DFT results

With r2SCAN+rVV10, we obtain for the reaction O-Ge(OEt)3* + NH3 → O-Ge(NH2)(OEt)2* + EtOH (co-reactant's ligand exchange; following O-H* + Ge(OEt)4 → O-Ge(OEt)3* + EtOH; the grafted Ge is bonded to one O of the surface) on α-cristobalite SiO2(101) with 4.9 single silanols per nm² (1.63 nm² cell) a final length of the Ge-N bond formed in the reaction of 1.82 Å and a final length of the H-O bond formed in the reaction of 0.99 Å.